r²SCAN predicts that RbTl₂F₇(100) (Cmmm, No. 65) (6.9 Å thin film) has a surface energy of 0.32 J/m2.
PBEsol+D3(BJ) predicts that Ga2GeO5 (Pnnm) (remark: doubtful: it includes the strain energy of another functional's geometry) has a formation energy per atom of -1.87 eV atom⁻¹.
GGA-PBEsol gives BaPd₂Ga (P6₃/mmc, No. 194) (remark: without LO-TO splitting) a top zone-centre optical mode of 200 cm^-1.
r²SCAN gives CsRbCd₂P₂ (P3̄m1, No. 164) a formation energy per atom of -0.46 eV atom⁻¹.